Computed values

substrate-free Hf₀.₅Zr₀.₅O₂ film 8 cation layers thick, cut parallel to the (1̄01) plane of the monoclinic P21/c crystal, alternating Hf and Zr planes, 1 × (2 N substituted for 3 O) per 35 Å² cell on each surface by r²SCAN+rVV10 (remark: not checked against measurements; the k-mesh can miss a band edge) -> bulk-referenced electron affinity (average of the two surfaces) 2.71 eV
unsupported (001) nanosheet comprising 5 cationic layers of t-HfO₂ (P42/nmc), indices in the a, b, c = 3.6, 3.6, 5.2 Å setting, adsorbate-free by HSE06 on r²SCAN+rVV10 geometries (remark: not checked against measurements; it may have no barrier to the lower form; only metastable; the k-mesh can miss a band edge) -> bulk-referenced electron affinity (average of the two surfaces) 2.76 eV
a free-standing (112) film of 8 cation layers cut from tetragonal (P42/nmc) ZrO2, indexed on a 3.6 × 3.6 × 5.2 Å cell, with 3 HF taken up on each face per 37 Å² cell by one-shot HSE06 on r²SCAN+rVV10 orbitals and geometries (remark: not checked against measurements; it may have no barrier to the lower form; sensitive to the arrangement of H; only metastable; the k-mesh can miss a band edge) -> bulk-referenced electron affinity (average of the two surfaces) 2.92 eV